Computed values

r2SCAN run on CeCo₆Ni₆B₆ (R3̄m) (remark: the magnetic order is undecided) finished: magnetic moment per atom = 0.3 μ_B/atom